First-principles data

r2SCAN+rVV10 gives the (0 0 1) face of monoclinic Bi1 Ga1 O3 (No. 14) (7.5 Å slab) an IP of 6.10 eV. HISS gives the (0 1 0) face of orthorhombic Br3 Fe1 Tl1 (No. 62) (3.8 Å slab) an IP of 7.09 eV. DFT-HSE06 predicts that the (110) surface of Ge2STe (P21/m) (9.9 Å film) has an IP of 5.35 eV. PBEsol+D3 predicts that the (11-20) face of trigonal ordered Mg0.5Zn0.5S (No. 156) (3.9 Å slab) has an IP of 6.52 eV. HISS predicts that a 2D sheet of orthorhombic S1 Se1 W1 (No. 62) (3-layer slab) has an IP of 5.55 eV. DFT-r2SCAN gives the (1 0 0) face of tetragonal F4 Fr2 Mg1 (No. 139) (10.5 Å slab) an IP of 6.03 eV. DFT-HSE06 gives the (11-20) face of rhombohedral F6 Ir1 K1 (No. 166) (15.2 Å slab) an IP of 8.51 eV. HSE12 gives the (1 1 0) face of tetragonal ordered Sc0.5In0.25Al0.25N (No. 123) (8.9 Å slab) an IP of 4.58 eV.